r²SCAN predicts that LiPbI3 (R-3) has a magnetic moment per atom of 0.00 μB per atom.

HSE06+D3 gives Ag2BeSnS4 (I-4) a magnetic moment per atom of 0.00 μB per atom.

LDA gives Hf2MoC3 (P-3m1) a magnetic moment per atom of 0.00 μB per atom.

r²SCAN gives Pd6CuZn2 (P4_2/mnm) a magnetic moment per atom of 0.00 μB per atom.

r²SCAN predicts that YZr2N3 (I4/mmm) has a magnetic moment per atom of 0.00 μB per atom.

r2SCAN+rVV10 predicts that NiRhAs6 (C2/m) has a magnetic moment per atom of 0.00 μB per atom.

r²SCAN predicts that Hf8C2N3 (C2/m) has a magnetic moment per atom of 0.00 μB per atom.

r2SCAN+rVV10 gives Sc5GeS4 (I4/m) a magnetic moment per atom of 0.00 μB per atom.

r2SCAN+rVV10 predicts that rhombohedral Ca3SiO5 (R3m) has a magnetic moment per atom of 0.00 μB per atom.

r2SCAN+rVV10 gives Ta2Co (I4/mcm) a magnetic moment per atom of 0.00 μB per atom.

r2SCAN+U predicts that mariinskite (BeCr2O4) has a magnetic moment per atom of 0.00 μB per atom.

r²SCAN gives AlSiP3 (Pnma) a magnetic moment per atom of 0.00 μB per atom.

r2SCAN+rVV10 gives anti-CdCl2-type Y2C a magnetic moment per atom of 0.10 μB per atom.

r²SCAN predicts that Cs2GeSe3 (C2/m) has a magnetic moment per atom of 0.00 μB per atom.

r²SCAN gives CrIr2Zn (P4/mmm) a magnetic moment per atom of 0.00 μB per atom.

r²SCAN predicts that SrHo8Cu8Pb7 (Fmm2) (remark: 4f moments left out; the magnetic order is undecided) has a magnetic moment per atom of 0.03 μB per atom.

r2SCANh gives Ag16Be7CrGe8S32 (I-4) (remark: the magnetic order is undecided) a magnetic moment per atom of 0.06 μB per atom.

r²SCAN gives DyAsO4 (I4_1/amd) (remark: 4f moments left out) a magnetic moment per atom of 0.00 μB per atom.

r²SCAN gives Sc4SeS5 (C2/m) a magnetic moment per atom of 0.00 μB per atom.

r²SCAN predicts that MgAg2Cd2 (C2/m) has a magnetic moment per atom of 0.00 μB per atom.

r2SCAN+rVV10 predicts that Ti11O18 (P1) (remark: the magnetic order is undecided) has a magnetic moment per atom of 0.01 μB per atom.

HSE predicts that hexagonal Al4SiC4 has a magnetic moment per atom of 0.00 μB per atom.

HSE06+D3 gives Cu2BeGeSe4 (I-4) a magnetic moment per atom of 0.00 μB per atom.

r²SCAN predicts that Rb2AgTaS4 (Fddd) has a magnetic moment per atom of 0.00 μB per atom.

r²SCAN predicts that Fe3TiO8 (Immm) has a magnetic moment per atom of 0.00 μB per atom.

r2SCAN+rVV10 predicts that Bi2WO6 (C2/m) has a magnetic moment per atom of 0.00 μB per atom.

r2SCAN+rVV10 predicts that Li6Sr2Al (C2/m) has a magnetic moment per atom of 0.00 μB per atom.

r²SCAN gives Y3ZrN4 (C2/m) a magnetic moment per atom of 0.00 μB per atom.

GGA-PBEsol gives Pd6SnSb (P4/mmm) a magnetic moment per atom of 0.00 μB per atom.

r2SCAN+rVV10 predicts that Sc5Sb4Se (I4/m) has a magnetic moment per atom of 0.00 μB per atom.

r²SCAN predicts that VMnB3 (Cmcm) has a magnetic moment per atom of 0.00 μB per atom.

r²SCAN predicts that Y3Zr(PO4)4 (P1) (remark: the magnetic order is undecided) has a magnetic moment per atom of 0.04 μB per atom.